LAK on r²SCAN geometries run on amorphous In-Ga-Zn oxide (In:Ga:Zn = 10:1:1), O atom (bonded to 4 In; 2.77 Å from the defect) at an O vacancy (charge +2; the missing O was bonded to 3 In; nearest metals In at 1.7 Å, In at 2.3 Å, In at 2.4 Å, In at 3.1 Å and In at 3.3 Å) (remark: such values missed their lab check; a learned potential made the glass; includes a lasting rearrangement of the glass) finished: quadrupole coupling C_Q of ¹⁷O = -2.33 MHz
HSE06 run on interstitial hydrogen near the interface between amorphous SiO2 and amorphous InGaZnO4 in model 2, 4.0 Å into the amorphous SiO2 from interface 2, bonded to 1 O at charge +1, bonded to 1 Si at charge -1 (remark: one site in one model; one charge is only metastable; its depth differs with its charge; this method missed its lab check; includes rebonding) finished: mass-weighted displacement ΔQ between the charge states (+1/-1) = 11.4 amu^½ Å
B2GP-PLYP-D3(BJ)//ωB97X-D3(BJ) run on gas-phase ion-pair formation e⁻ + BMe(NH2)2 → B(NH2)2⁺ + CH3⁻ + e⁻ (remark: not checked against measurements) finished: thermochemical threshold energy at 0 K = 10.21 eV
HSE06 run on beta-Ga2O3 [C2/m], substitutional nitrogen impurity at the oxygen site complexed with a substitutional lithium impurity at the gallium site, in its lowest form at each charge (remark: the supercell may bias an open shell's anisotropy; its two charges lie on unlike sites or axes; not checked against measurements) finished: transition level above the valence band top at a hydrostatic volume change of -1.5% (+2/+1) = 2.072 eV, transition level above the valence band top at a hydrostatic volume change of +1.5% (+2/+1) = 2.009 eV, transition level above the valence band top at -2% biaxial strain in the (001) plane (+2/+1) = 1.904 eV, transition level above the valence band top at +2% biaxial strain in the (001) plane (+2/+1) = 2.057 eV, transition level above the valence band top at -1% strain under uniaxial stress along [100] (+2/+1) = 2.009 eV, transition level above the valence band top at +1% strain under uniaxial stress along [100] (+2/+1) = 2.072 eV
r²SCAN+rVV10 run on a free-standing (011) film of 4 cation layers cut from monoclinic (P21/c) ZrO2, bare (remark: not checked against measurements) finished: mean cation Bader charge in cation layer 1 (counted from the surface, mean of both faces) = 2.59 e, mean cation Bader charge in cation layer 2 (counted from the surface, mean of both faces) = 2.66 e
HSE06 on r²SCAN geometries run on amorphous In2O3, O atom (bonded to 4 In at 2.10 to 2.53 Å), defect-free, quenched sample 1 (remark: such values missed their lab check; a learned potential made the glass) finished: quadrupole coupling C_Q of ¹⁷O = 5.08 MHz
r2SCAN run on amorphous GaZnO_x (Ga/Zn = 1/5), O atom (bonded to 1 Ga and 2 Zn; 2.57 Å from the defect) at interstitial H (charge +1; as a hydroxyl; nearest metals Zn at 2.6 Å, Zn at 2.7 Å, Zn at 2.8 Å, Zn at 3.0 Å and Zn at 3.0 Å) (remark: such values missed their lab check; a learned potential made the glass; includes a lasting rearrangement of the glass) finished: quadrupole coupling C_Q of ¹⁷O = 4.14 MHz, field-gradient asymmetry η = 0.81
optB88-vdW//rev-vdW-DF2 run on surface decomposition of CH2CCH2* to CH2CCH* + H* on the Al termination of RuAl(100) (remark: the same calculation in rev-vdW-DF2 missed its lab check) finished: activation barrier from the adsorbed reactant = 1.30 eV, energy of the transition state relative to the gas-phase reactant = -0.52 eV
HSE06 on r²SCAN geometries run on amorphous InGaO_x (In/Ga = 1/5), Ga atom (bonded to 5 O at 1.90 to 1.98 Å), defect-free, quenched sample 2 (remark: such values missed their lab check; a learned potential made the glass) finished: quadrupole coupling C_Q of ⁷¹Ga = 23.5 MHz
PBEsol ΔSCF on HSE06 geometries run on orthorhombic-phase (100) Hf0.5Zr0.5O2 on top of a-SiO2, Hf atom (bonded to 6 O at 1.95 to 2.39 Å and 1 H at 1.97 Å; bonded to the added H; 1.4 Å into the orthorhombic Hf0.5Zr0.5O2 from the interface) at interstitial H (charge -1; 1.1 Å into the orthorhombic Hf0.5Zr0.5O2 from the interface) in a stack (remark: atoms' shifts narrowly missed their lab check; one small model of the interface; the alloy is an ordered stand-in; the frozen core made Hf's shifts 21% too large in test molecules) finished: core-level Hf 4f binding-energy shift (relative to the mean line inside the orthorhombic Hf0.5Zr0.5O2 without the defect) = -0.43 eV, initial-state part of the Hf 4f shift (relative to the mean line inside the orthorhombic Hf0.5Zr0.5O2 without the defect) = -0.44 eV, final-state (screening) part of the Hf 4f shift (relative to the mean line inside the orthorhombic Hf0.5Zr0.5O2 without the defect) = 0.01 eV
PBEsol on rescaled r²SCAN geometries run on MoSi2 [I4/mmm], free-standing (001) slab, 1.17 nm thick,, 9 atomic layers, both faces Si-terminated and cut 1.29 Å above the next Mo layer, with 9.7 Cl atoms/nm² adsorbed in an ordered layer on the top face (remark: not checked against measurements; the adsorbed atoms are so close that they probably repel and overlap) finished: adsorption energy per Cl atom (against ½ Cl2, negative if bound, without zero-point energy) = -2.07 eV
RPBE-D3//r²SCAN+rVV10 run on O2 adsorption on chlorinated rutile-phase TiO2(110) (2.6 Cl_t and 2.6 Cl_br per nm²), coverage 0.87 per nm², intact (remark: not checked against measurements; depends on the slab's thickness) finished: adsorption energy (negative if bound) = -0.08 eV